Simulation summary

r²SCAN gives PtRh (P4/mmm, tetragonal) an electronic DOS in a window of about ±0.2 eV centered on the Fermi energy of 1.704 states/eV per atom, a ħω_p (directional average) of 9.130 eV, an in-plane Drude plasma frequency of 9.030 eV, an intraband plasma energy for polarisation parallel to the c axis of 9.327 eV, a direction-averaged resistivity scaling figure of merit (ρ<sub>0λ</sub>) of 3.317 10⁻¹⁶ Ω m² and a basal-plane ρλ of 3.372 10⁻¹⁶ Ω m².
SOGGA gives InAl<sub>3</sub>Ag<sub>4</sub>Mg<sub>2</sub>Sr<sub>2</sub> (Cm, monoclinic) an enthalpy of formation of -0.2 eV per atom.
r²SCAN+D3(BJ)+SOC predicts that AlB2-type NbB<sub>2</sub> has an electronic DOS in a window of about ±0.2 eV centered on the Fermi energy of 0.324 states/eV per atom and an average electron speed at the Fermi level of 8.660 10⁵ m/s.
HSE predicts that InAu<sub>3</sub>Sc<sub>4</sub> (R-3m, rhombohedral) (+1% biaxial strain in the (10-10) plane) has a mean atomic volume of 20 Å3/atom.
WC predicts that AlBAs<sub>2</sub> (P-4m2, tetragonal) (-2% biaxial strain in the (100) plane) has a mean atomic volume of 17 Å3/atom.
r²SCAN gives Zn<sub>2</sub>Cd<sub>2</sub>Mg<sub>2</sub>Se<sub>3</sub>S<sub>3</sub> (P1, triclinic) a volumetric mass density of 4.234 g/cm³, an average nearest-neighbor distance of 2.420 angstrom, a lattice parameter a of 7.057 angstrom, a lattice constant b of 7.059 angstrom, a unit cell dimension c of 7.096 angstrom and a mean nearest-neighbour (NN) distance of selenium for a coordination number of 4 of 2.543 angstrom.
MACE-MPA-0 (machine-learned potential) predicts that LaFeMoC2 (I-4m2) has an ω<sub>max</sub>(Γ) of the simulation cell of 505.9 cm-1 and an alloy formation enthalpy from the I4/mmm parent compounds LaFe<sub>2</sub>C<sub>2</sub> and LaMo<sub>2</sub>C<sub>2</sub> of 28.02 meV per atom.
PET-OMat-S (machine-learned potential) predicts that BiAlScLiO<sub>6</sub> (R3, rhombohedral) (-3% uniaxial strain along [1-100]) has a strain energy of 5.712 meV per atom and a tension-positive uniaxial stress of -5.413 GPa.